Simulation summary

According to optB88-vdW//rev-vdW-DF2, the reaction Ni(acac)* + O* → Ni(CH3C(O)CHC(CH2)O)* + OH* on Ni(111) (acac: acetylacetonate) (remark: the same calculation in rev-vdW-DF2 missed its lab check; the barrier may be too low, as DFT didn't follow the whole path) has an activation barrier from the separately adsorbed reactants of 0.88 eV.

According to rev-vdW-DF2, the reaction Mo(CH3)Cp2Cl* + H* → MoCp2Cl* + CH4* on Mo(110) (remark: this method missed its lab check; the barrier may be far too high, as the path may not begin at the reactant's lowest pose) has an activation barrier from the separately adsorbed reactants of 2.23 eV.

At the r2SCAN+rVV10//rev-vdW-DF2 level, the surface reaction between RuCl4* and AlH2* giving AlH2Cl* and RuCl3* on ruthenium (0001) (remark: the same calculation in rev-vdW-DF2 missed its lab check; further bonds break past the saddle) shows an activation barrier from the separately adsorbed reactants of 0.45 eV.

According to optB88-vdW//rev-vdW-DF2, the reaction CH3C* + O* → CH2C* + OH* on W(110) (remark: the same calculation in rev-vdW-DF2 missed its lab check) has an activation barrier from the separately adsorbed reactants of 1.78 eV.